Simulation summary

* α-In$_{2}$Se$_{3}$-type monolayer of Ga$_{2}$Se$_{2}$Te (Se-Ga-Se-Ga-Te from the bottom), polar form with its fourfold metal at the bottom, uniform polarization reversal at fixed lattice: r²SCAN+rVV10 (remark: not checked against measurements; the gap closes away from the polar form, so it's sensitive to the k-mesh) forward switching barrier from the polar form 42.43 meV per 5-atom cell, reverse switching barrier (reversed → polar) 19.52 meV per 5-atom cell
* AlGaSSe$_{2}$ monolayer of the α-In$_{2}$Se$_{3}$ structure type, stacked Se-Al-S-Ga-Se upward from the bottom, polar form with its fourfold metal at the bottom, uniform polarization reversal at fixed lattice: DFT-LDA (remark: not checked against measurements) forward switching barrier from the polar form 19.21 meV per 5-atom cell, reverse switching barrier (reversed → polar) 405.73 meV per 5-atom cell